Simulation summary

Q: What does r²SCAN give for In3Al2P5 [I-4m2] (+2% biaxial strain in the (001) plane)?
A: The strain-induced change in total energy is 6.178 meV per atom and the direction-averaged in-plane stress σip (positive for tension) is 2.063 GPa.

Task: estimate the PET-OMat-S (machine-learned potential) result for ordered Sn0.125Si0.875 [Cm] (under biaxial strain of -1.6% in the (001) plane).
Answer: strain-induced change in total energy 5.696 meV per atom and direction-averaged in-plane stress σip (positive for tension) -2.593 GPa

Q: What does r²SCAN give for Al2InGa2As5 [Cm] (-2.4% biaxial strain in the (010) plane)?
A: The strain-induced change in total energy is 13.30 meV per atom and the direction-averaged in-plane stress σip (positive for tension) is -3.793 GPa.

Q: What does PBEsol give for 2-MnP4 [P-1] (under biaxial strain of +2% in the (010) plane)?
A: The strain-induced change in total energy is 13.87 meV per atom and the direction-averaged in-plane stress σip (positive for tension) is 7.505 GPa.

Task: estimate the MACE-MPA-0+D3(BJ) (machine-learned potential) result for Ba2HfZrO6 [Fm-3m] (under biaxial strain of -2% in the (001) plane).
Answer: strain-induced change in total energy 13.86 meV per atom and direction-averaged in-plane stress σip (positive for tension) -7.789 GPa

Task: estimate the MACE-MPA-0 (machine-learned potential) result for orthorhombic ZnSiN2 [Pna21] (under biaxial strain of -0.5% in the (001) plane).
Answer: strain-induced change in total energy 0.736 meV per atom and direction-averaged in-plane stress σip (positive for tension) -2.236 GPa

Q: What does PBEsol give for HgZn4SSe4 [R3m] (under biaxial strain of +1% in the (10-10) plane)?
A: The strain-induced change in total energy is 1.514 meV per atom and the direction-averaged in-plane stress σip (positive for tension) is 1.055 GPa.

Task: estimate the GFN1-xTB (tight binding) result for Si7C [P-4m2] (+1% biaxial strain parallel to (001), zero out-of-plane strain).
Answer: strain-induced change in total energy 2.737 meV per atom and direction-averaged in-plane stress σip (positive for tension) 2.342 GPa

Task: estimate the r²SCAN result for Si3C [P-4m2] (under biaxial strain of -0.8% in the (001) plane).
Answer: strain-induced change in total energy 1.545 meV per atom and direction-averaged in-plane stress σip (positive for tension) -2.035 GPa

Q: What does rigid-ion Morse (force field) give for ordered Mg0.5Zn0.5O [Cmmm] (+1% biaxial strain parallel to (001), zero out-of-plane strain)?
A: The strain-induced change in total energy is 1.733 meV per atom and the direction-averaged in-plane stress σip (positive for tension) is 2.210 GPa.

Task: estimate the GFN1-xTB (tight binding) result for diamond cubic Sn (under biaxial strain of +1% in the (111) plane).
Answer: strain-induced change in total energy 2.285 meV per atom and direction-averaged in-plane stress σip (positive for tension) 0.956 GPa

Q: What does r²SCAN give for PdF4 [Fdd2] (under biaxial strain of +2.4% in the (001) plane)?
A: The strain-induced change in total energy is 4.297 meV per atom and the direction-averaged in-plane stress σip (positive for tension) is 2.321 GPa.

Q: What does MACE-MPA-0+D3(BJ) (machine-learned potential) give for In2Al2NP3 [Amm2] (under biaxial strain of -3% in the (001) plane)?
A: The strain-induced change in total energy is 9.714 meV per atom and the direction-averaged in-plane stress σip (positive for tension) is -2.655 GPa.

Task: estimate the rVV10 result for Ge5SnS5Te [P3m1] (-3.6% biaxial strain parallel to (0001), zero out-of-plane strain).
Answer: strain-induced change in total energy 18.05 meV per atom and direction-averaged in-plane stress σip (positive for tension) -2.716 GPa

Task: estimate the r²SCAN result for Sn6STe5 [P-3m1] (-4.5% biaxial strain parallel to (10-10), zero out-of-plane strain).
Answer: strain-induced change in total energy 46.64 meV per atom and direction-averaged in-plane stress σip (positive for tension) -5.828 GPa

Q: What does r²SCAN give for orthorhombic SnS [Pnma] (under biaxial strain of +3% in the (001) plane)?
A: The strain-induced change in total energy is 4.797 meV per atom and the direction-averaged in-plane stress σip (positive for tension) is 0.974 GPa.